DFT results

Task: estimate the r2SCAN+U, quasi-harmonic to first order result for F₆InNaNi [P312].
Answer: average linear thermal expansion coefficient at 300 K (r2SCAN+U) 21.3 ×10⁻⁶ K⁻¹, r2SCAN+U Grüneisen parameter γ at 300 K 0.87, r2SCAN+U thermal pressure coefficient at 300 K 2.27 MPa/K, thermal expansion coefficient along the a axis at 300 K (r2SCAN+U) 7.6 ×10⁻⁶ K⁻¹, b-axis thermal expansion coefficient at 300 K (r2SCAN+U) 7.6 ×10⁻⁶ K⁻¹ and c-axis thermal expansion coefficient at 300 K (r2SCAN+U) 48.7 ×10⁻⁶ K⁻¹